Task: estimate the DFT-HSE06 result for Au₂BaP₄ in Fddd, No. 70 (+2% biaxial strain in the (010) plane).
Answer: calculated smallest direct gap 1.104 eV, energy relative to the unstrained cell 2.760 meV/atom and mean in-plane stress, positive in tension 0.933 GPa

Q: What does DD-PBE0+SOC give for Au₂CdS₄Si in Pmn2₁, No. 31 (on the lattice of Au2ZnSiS4)?
A: The calculated band gap is 2.2 eV.

Task: estimate the DFT-r2SCAN result for Ni₇Pt in Fm3̄m, No. 225.
Answer: net moment 0.7 μB per atom

Task: estimate the WC result for Ga₃Sb₂ in P3̄m1, No. 164.
Answer: density of states within about 0.2 eV of the Fermi level 0.364 states/eV per atom

Task: estimate the r²SCAN+SOC result for MoSc₃ in Immm, No. 71.
Answer: volume 21 Å³ per atom

Q: What does DFT-r2SCAN give for La₂OSn₂Y₂ in I4/mmm, No. 139?
A: The resistivity from phonons at 300 K (in the basal plane) is 131.3 μΩ cm, the resistivity from phonons at 300 K (along c) is 179.0 μΩ cm, the electron-phonon coupling constant λ is 0.652 and the electrons' mean free path at 300 K is 1.877 nm.

Task: estimate the DFT-r2SCAN result for HfCdZn in P4/nmm.
Answer: resistivity times mean free path, ρλ (along c) 25.12 10⁻¹⁶ Ω m²

Q: What does BLYP give for CNNbTi in I4̄m2, No. 119 (remark: doubtful: it includes the strain energy of another functional's geometry)?
A: The energy of formation is -1.1 eV per atom.

Task: estimate the DFT-r2SCAN result for SrMgS2O8 in R-3 (+3% biaxial strain in the (0001) plane).
Answer: volume 12 Å³ per atom

Q: What does DFT-PBEsol give for Ga5AlN2P4 in P3m1?
A: The energy of formation is -0.3 eV per atom.

Q: What does DFT (LDA) give for MgO₆Zn₅ in P3̄m1, No. 164?
A: The mean electronic relative permittivity is 4.864 and the long-wavelength refractive index (mean over directions) is 2.205.

Q: What does MS-PBEl give for Al₃Ta₂ in C2/m, No. 12 (on the lattice of V2Al3)?
A: The density of states within about 0.2 eV of the Fermi level is 0.411 states/eV per atom.

Task: estimate the PET-OMAD-S (machine-learned potential) result for In₂OY₆ in Fm3̄m, No. 225.
Answer: longitudinal speed of sound in a polycrystal 4.343 km/s, transverse speed of sound in a polycrystal 2.459 km/s and elastic Debye temperature 280.9 K

Q: What does DFT (LDA) give for CaPb₂SnTe₄ in P4/mmm, No. 123 (-2.4% biaxial strain in the (001) plane)?
A: The volume is 30 Å³ per atom.

Q: What does DFT-HSE06 give for AlB₄Mo in Immm, No. 71?
A: The energy of formation is -0.2 eV per atom.

Task: estimate the DFT-PBEsol result for ordered Mg₀.₂₅Cd₀.₂₅Hg₀.₅Te in P4̄2m, No. 111.
Answer: lowest optical phonon at the zone centre (negative if imaginary) 16.64 cm⁻¹, mean lattice thermal conductivity at 300 K 1.335 W/(m K), lattice thermal conductivity across the c axis at 300 K 1.417 W/(m K) and mean lattice thermal conductivity at 300 K with a single isotope of each element 1.339 W/(m K)